Computed values

formula & space group & case & theory & result \\
\hline
Ga$_3$CuNiIr & P4mm & - & r²SCAN & density of states N(E) averaged over approximately E$_F$ ± 0.4 eV 0.295 states/eV per atom \\
D022 Al$_3$V & - & - & SCAN+rVV10 & density of states N(E) averaged over approximately E$_F$ ± 0.4 eV 0.252 states/eV per atom \\
K3Mn2O8 & R-3m & neutral O vacancy (2-fold site), 26-atom cell & GGA-PBEsol & density of states N(E) averaged over approximately E$_F$ ± 0.4 eV 0.473 states/eV per atom; spin polarization ratio near the Fermi energy 68.03 %; total spin magnetic moment of the cell 4 μ_B; maximum atom-resolved spin moment 1.637 μ_B \\
Zr$_2$Y$_4$As$_5$P & Cm & - & GGA-PBEsol & density of states N(E) averaged over approximately E$_F$ ± 0.4 eV 0.301 states/eV per atom \\
HfAsP & P4/nmm & hafnium-site scandium, 1 out of 8 & r²SCAN & density of states N(E) averaged over approximately E$_F$ ± 0.4 eV 0.313 states/eV per atom \\
VCr$_4$Te$_8$ & P$\bar{3}$m1 & tellurium-site arsenic (4-fold site), 1 out of 16 & GGA-PBEsol & density of states N(E) averaged over approximately E$_F$ ± 0.4 eV 0.569 states/eV per atom; spin polarization ratio near the Fermi energy 55.39 %; total spin magnetic moment of the cell 24.12 μ_B; maximum atom-resolved spin moment 2.926 μ_B \\
Pd$_6$La$_2$B & R$\bar{3}$m & boron-site carbon, 1 out of 4 & r²SCAN & density of states N(E) averaged over approximately E$_F$ ± 0.4 eV 0.314 states/eV per atom \\
HfNb4C3 & P63/mmc & - & GGA-PBEsol & density of states N(E) averaged over approximately E$_F$ ± 0.4 eV 0.569 states/eV per atom \\